{"formula": "Al2O3/As-terminated GaAs(001)", "case": "As atom (bonded to 1 Al at 2.41 Å, 2 Ga at 2.51 to 2.53 Å and 1 As at 2.53 Å; 1.1 Å into the GaAs from the interface) in a stack", "xc": "HSE06 ΔSCF", "remark": "atoms' shifts narrowly missed their lab check; one small model of the interface", "arsenic 3d binding energy minus its average over the interior of the GaAs [eV]": 0.48}
{"formula": "hydroxyl-covered monoclinic ZrO2(-111) with a bridging OH density of 4.5 × 10¹⁴ cm⁻²", "case": "surface Zr atom (bonded to 6 O, and to O of the adsorbate; 1.7 Å below the adsorbate-free surface's top heavy atom) beside reacted BuPO3H2 (split into C4H10O3P (on Zr) and H (on O)), surface coverage 0.75 nm⁻²", "xc": "HSE06 ΔSCF on r2SCAN+rVV10 geometries", "remark": "its lab check passed, but had no case like this; its calibration, in a metal, may not carry over; other products may be lower; less sure for a transition metal in a compound", "Zr 3d5/2 binding energy (referenced to the vacuum level of the adsorbate-free surface, calibrated to one measured line) [eV]": 186.24}
{"formula": "lithium niobate", "sg": "R3c, No. 161", "case": "LiNbO3-type, uniaxial tension along [2-1-13], other stress components relaxed", "xc": "RPBE", "true stress at 6.2% elongation [GPa]": 4.01, "true stress at 7.5% elongation [GPa]": 3.47}
{"formula": "BHOC(CH3)(CHC(CH3)(O))* → acac* + BH* on Mo(110)", "case": "acac: acetylacetonate", "xc": "RPBE//rev-vdW-DF2", "remark": "not checked against measurements", "reaction energy with each species adsorbed separately [eV]": -0.14}
{"formula": "reaction NHNH* → 2 NH* on N-terminated ε-TaN(10-11)", "xc": "RPBE//rev-vdW-DF2", "remark": "not checked against measurements", "reaction energy with each species adsorbed separately [eV]": -2.06}
{"formula": "sinoite (disilicon dinitride oxide)", "case": "vacancy–Al complex (V_N–Al_Si), charge -1, spin 1/2, about C1 symmetry, nucleus: Al with 1 O at 1.73 Å and 2 N at 1.85 to 1.86 Å, part of the defect, 2.69 Å from the atom with the most spin", "xc": "HSE06", "remark": "the isotropic part lacks core polarization", "isotropic ²⁷Al HFCC [MHz]": -39.6, "²⁷Al anisotropic hyperfine constant b (A∥ = a + 2b) [MHz]": 5.28}
{"formula": "the gas-phase dissociation SiOF(OH) → SiO(OH) + F", "xc": "CCSD(T)//ωB97X-D3(BJ)", "remark": "not checked against measurements", "bond cleavage energy at 0 K [eV]": 6.36}
{"formula": "vitreous La2Si2O7", "case": "reaction Si-O + H2O → Si-OH + H-O of one molecule with one Si-O bond, for a representative 1.6 Å bond between the Si under attack (bound to 4 O) and the leaving-group O (bound to 1 Si and 2 La, at 124° and 134° to the bond)", "xc": "transition-state theory on r2SCAN+rVV10", "remark": "not checked against measurements; a learned potential made the glass; other bonds change too; the highest of 3 saddles; includes the molecule's move from another atom, where it may react more easily; rough, as the saddle's unstable mode wasn't resolved; a higher saddle may lie on the way; no tunnelling or back reaction", "log10 prefactor (s⁻¹, incl. ZPE term, 25 °C)": 11.9, "log10 prefactor (s⁻¹, incl. ZPE term, 400 °C)": 12.6, "log10 prefactor (s⁻¹, incl. ZPE term, 900 °C)": 12.8}
{"formula": "otherwise hydrogen-terminated Si(110) surface", "case": "band of the symmetric Si-H stretch of SiH3 bonded to Ge (one mode per cell) at the reacting site before the step SiH3* → SiH* + H2(g) (at two bonded surface atoms (Ge-SiH3 and Ge-H)), 1.3 nm² surface cell", "xc": "rev-vdW-DF2", "band position (harmonic approximation) [cm⁻¹]": 2123}
{"formula": "gas-phase reaction InH2(OMe) → InH + MeOH", "xc": "ωB97M-V//PBE0-D3(BJ)", "remark": "not checked against measurements", "298 K reaction enthalpy [kJ/mol]": 41.6, "reaction free energy at 298 K and 1 bar [kJ/mol]": 3, "reaction free energy at 500 K and 1 bar [kJ/mol]": -23, "reaction free energy at 700 K and 1 bar [kJ/mol]": -48}
{"formula": "Ir3Ta", "sg": "Pm-3m, No. 221", "case": "(111) APB, rigid-body shift (1/2)[1-10]", "xc": "RPBE on r2SCAN geometries", "remark": "the same calculation in r2SCAN missed its lab check", "fault energy per unit area [mJ/m²]": 711}
{"formula": "low-cristobalite SiO2 (101) facet terminated by single silanols at 4.9/nm²", "case": "O atom (bonded to W) of intact adsorbed WOF4, surface coverage 0.61 nm⁻²", "xc": "HSE06 ΔSCF on r2SCAN+rVV10 geometries", "remark": "its lab check passed, but had no case like this", "O 1s binding energy (referenced to the vacuum level of the adsorbate-free surface, calibrated to one measured line) [eV]": 538.39, "XPS chemical shift of O 1s from the substrate component [eV]": 0.44}
{"formula": "amorphous HfO2 with 6.7 OH/nm²", "case": "reaction O-H* + Hf(OtBu)4 → O-Hf(OtBu)3* + tBuOH (Hf(OtBu)4 = tetrakis(tert-butoxo)hafnium) at a full inhibitor layer of acetic acid (bound by AcOH + OH* → C2H3O2* + H2O; 6.7 per nm²), less one molecule per cell,, 1.19 nm² surface unit cell, gas-phase pressure of 10 Pa", "xc": "transition-state theory on ωB97M-V//r2SCAN+rVV10", "remark": "not checked against measurements; a higher saddle may lie on the way; a surface atom is drawn up, over an unknown barrier; an unconfirmed saddle; one patch of a glass that a learned potential made; with estimated vibrations", "log10 of the backward rate constant (s⁻¹) at 250 °C": 10.0, "log10 of the reaction probability at 250 °C": -8.1}
{"formula": "gas-phase dissociative electron attachment e⁻ + MoCl2(NCMe)2 → MoCl(NCMe)2 + Cl⁻", "case": "NCMe: acetonitrile", "xc": "PBE0-D3(BJ)//ωB97X-D3(BJ)", "remark": "not checked against measurements", "0 K thermochemical threshold energy [eV]": 1.02}
{"formula": "reaction CH* → C* + H* on Ni-terminated δ-Ni2Si(100) (axes b < a < c)", "xc": "optB88-vdW//rev-vdW-DF2", "remark": "the same calculation in rev-vdW-DF2 missed its lab check", "Ea from the adsorbed reactant [eV]": 1.27}
{"formula": "isolated system of one neutral sodium atom and one neutral barium atom", "case": "lowest electronic state found, head-on collision, vs. center-of-mass energy", "xc": "scalar-relativistic r2SCAN", "remark": "not checked against measurements", "distance of closest approach r0 at E = 1000 eV [Å]": 0.525, "distance of closest approach r0 at E = 3000 eV [Å]": 0.3517}